Computed values

A Zn atom (bonded to 4 O at 1.88 to 2.27 Å) in low-density a-InGaZnO<sub>4</sub> (ρ = 5.53 g/cm³) (sample 5, generated by quenching, no defect introduced) was studied in r2SCAN with semicore states (remark: such values missed their lab check; a learned potential made the glass), where its ⁶⁷Zn quadrupolar coupling constant C_Q equals 36.8 MHz.